DFT results

With r2SCAN, we obtain for AgPN2 in I-42d a longitudinal piezoelectric e constant maximised over direction of 0.25 C/m2, a highest longitudinal piezoelectric charge constant d of 1.3 pC/N, a maximum shear piezoelectric coefficient d of 2.5 pC/N, a hydrostatic d coefficient magnitude of 0.0 pC/N, a highest longitudinal piezoelectric coefficient g of 12.7 mV m/N and a largest squared electromechanical coupling coefficient for thickness vibration of 0.2 %.
Calculations on Co21Ga2B6 in Fm-3m with r2SCAN yield a one-dimensional rms displacement of Co atoms at 298 K of 0.071 Å, a one-dimensional rms displacement of Ga atoms at 298 K of 0.095 Å and a one-dimensional rms displacement of B atoms at 298 K of 0.076 Å.
With r2SCAN+U and HSE06, we obtain for Mn2FeGaO6 in P1 (remark: signs depend on the cell's orientation) a piezoelectric charge coefficient d11 of 0.3 pC/N, a piezoelectric charge coefficient d12 of -0.5 pC/N, a piezoelectric charge coefficient d13 of 0.2 pC/N, a piezoelectric charge coefficient d14 of 0.0 pC/N, a piezoelectric charge coefficient d15 of -9.6 pC/N and a piezoelectric charge coefficient d16 of 6.2 pC/N.
Calculations on K2ReF8 in Pnma with HSE06 yield an optical dielectric constant of 2.21, an index of refraction (n) of 1.49, a birefringence Δn of 0.020, a sub-bandgap reflectance of 0.038 and a high-frequency polarizability α∞ of 10.8 Å³ per formula unit.
With r2SCAN, we obtain for K5ThF9 in Cmc21 (remark: signs depend on the cell's orientation) an ionic contribution to the clamped EO tensor element r33 of -0.38 pm/V, an ionic contribution to the clamped EO tensor element r13 of 0.39 pm/V, an ionic contribution to the clamped EO tensor element r42 of 0.15 pm/V, an ionic contribution to the clamped EO tensor element r23 of 0.01 pm/V and an ionic contribution to the clamped EO tensor element r51 of -0.05 pm/V.
With r2SCAN, we obtain for InAlMoO6 in P42nm (at a temperature of 600 K) a cutoff frequency for 50% of the phonon heat transport in 100 nm grains of 96 1/cm and a cutoff frequency for 90% of the phonon heat transport in 100 nm grains of 261 1/cm.
Calculations on Ba2AuP in Fm-3m (at a temperature of 300 K) with r2SCAN+rVV10 yield a lattice thermal conductivity κL of 1.3 W/(m·K), a κL (isotopically pure) of 1.3 W/(m·K), a lattice thermal conductivity at a grain size of 100 nm of 1.1 W/(m·K), a lattice heat diffusivity of 0.94 mm²/s, a CV/V of 1.36 MJ/(m³ K) and a heat-capacity-weighted anharmonic phonon linewidth as a percentage of frequency of 3.5.
With HSE06 with spin–orbit coupling, we obtain for holes in NaClO4·2H2O in P-1 (remark: The holes are so heavy that they may hop rather than move in bands, which the calculation assumes) a S at carrier concentration 1e+18 cm⁻³ and T = 300 K of 782 μV/K, a S at carrier concentration 1e+19 cm⁻³ and T = 300 K of 584 μV/K, a S at carrier concentration 1e+20 cm⁻³ and T = 300 K of 386 μV/K and a S at carrier concentration 1e+21 cm⁻³ and T = 300 K of 191 μV/K.